First-principles data

Compound  System  Theory  Remark  Result
InGaZnO4 in the R3m structure with 25% Sb occupancy of the Ga positions (dopant density 3.1×10²¹ cm⁻³)  periodically doped crystal, Ga and Zn segregated by layer, neutral dopants in a Cs configuration, cell held at the pristine r2SCAN size and shape, no spin-orbit interaction  DFT (r2SCAN)  not checked against measurements  calculated average in-gap impurity band energy relative to the VBM 0.17 eV; calculated low-energy edge of the impurity band in the forbidden gap, measured from the VB top 0.03 eV; calculated top of the impurity band in the band gap, measured from the valence band maximum 0.24 eV; occupancy of the in-gap impurity band 100 %; dopant (Sb) contribution to the in-gap defect band 24 %; contribution of the atoms neighboring Sb to the in-gap impurity band 44 %
β-Ga2O3:Bi (C2/m) with [Bi] = 3.2×10²¹ cm⁻³ (8.33% of the Ga sites)  periodic neutral impurity centers, 6 O in the first coordination shell, pristine r2SCAN lattice vectors, non-SOC calculation  HSE06 on r2SCAN geometries  not checked against measurements  calculated average in-gap impurity band energy relative to the VBM 1.61 eV; calculated low-energy edge of the impurity band in the forbidden gap, measured from the VB top 1.18 eV; calculated top of the impurity band in the band gap, measured from the valence band maximum 1.74 eV; occupancy of the in-gap impurity band 100 %; dopant (Bi) contribution to the in-gap defect band 30 %; contribution of the atoms neighboring Bi to the in-gap impurity band 59 %
Si (Fd-3m) with O on 1.56% of the Si sites (7.7×10²⁰ cm⁻³)  periodic array of neutral dopants, at the undoped r2SCAN lattice, site symmetry mm2, no spin-orbit coupling  DFT (r2SCAN)  not checked against measurements  calculated average in-gap impurity band energy relative to the VBM 0.66 eV; calculated low-energy edge of the impurity band in the forbidden gap, measured from the VB top 0.47 eV; calculated top of the impurity band in the band gap, measured from the valence band maximum 0.89 eV; occupancy of the in-gap impurity band 0.0 %; dopant (O) contribution to the in-gap defect band 2 %; contribution of the atoms neighboring O to the in-gap impurity band 47 %
Si (Fd-3m) with S on 3.12% of the Si sites (1.5×10²¹ cm⁻³)  periodic array of neutral dopants, at the undoped r2SCAN lattice, no spin-orbit coupling  HSE06 on r2SCAN geometries  not checked against measurements; its carriers are neither clearly free nor bound  calculated average in-gap impurity band energy relative to the VBM 1.03 eV; calculated low-energy edge of the impurity band in the forbidden gap, measured from the VB top 0.59 eV; calculated top of the impurity band in the band gap, measured from the valence band maximum 1.41 eV; occupancy of the in-gap impurity band 100 %; dopant (S) contribution to the in-gap defect band 13 %; contribution of the atoms neighboring S to the in-gap impurity band 32 %
MgZnO2 (Pmc2₁) with 6.25% Zr substitution for Zn (1.3×10²¹ cm⁻³)  ordered-alloy model without spin-orbit coupling, periodic arrangement of neutral dopant atoms, undoped bulk r2SCAN cell dimensions  LAK on r2SCAN geometries  not checked against measurements  calculated average in-gap impurity band energy relative to the VBM 2.94 eV; calculated low-energy edge of the impurity band in the forbidden gap, measured from the VB top 2.49 eV; calculated top of the impurity band in the band gap, measured from the valence band maximum 3.04 eV; occupancy of the in-gap impurity band 100 %; dopant (Zr) contribution to the in-gap defect band 3 %; contribution of the atoms neighboring Zr to the in-gap impurity band 2 %
4H-SiC (space group P6₃mc) with 1.56% of the C atoms replaced by Pb (7.6×10²⁰ cm⁻³)  neutral dopants periodically arranged on hexagonal sites (4 Si neighbors, symmetry 3m), undoped lattice constants from r2SCAN, SOC omitted  TASK on r2SCAN geometries  not checked against measurements; another form is close in energy, and other methods may prefer it  calculated average in-gap impurity band energy relative to the VBM 1.03 eV; calculated low-energy edge of the impurity band in the forbidden gap, measured from the VB top 0.81 eV; calculated top of the impurity band in the band gap, measured from the valence band maximum 1.36 eV; occupancy of the in-gap impurity band 100 %; dopant (Pb) contribution to the in-gap defect band 32 %; contribution of the atoms neighboring Pb to the in-gap impurity band 20 %
Bi-substituted In2O3 (Ia-3, 1.56% of In atoms replaced, dopant density 4.8×10²⁰ cm⁻³)  neutral impurity under periodic boundary conditions, site surrounded by 6 O, site-symmetry group -3, cell held at the undoped r2SCAN lattice, without spin-orbit coupling  LAK on r2SCAN geometries  not checked against measurements; another form is close in energy, and other methods may prefer it  calculated average in-gap impurity band energy relative to the VBM 1.01 eV; calculated low-energy edge of the impurity band in the forbidden gap, measured from the VB top 0.91 eV; calculated top of the impurity band in the band gap, measured from the valence band maximum 1.03 eV; occupancy of the in-gap impurity band 100 %; dopant (Bi) contribution to the in-gap defect band 24 %; contribution of the atoms neighboring Bi to the in-gap impurity band 59 %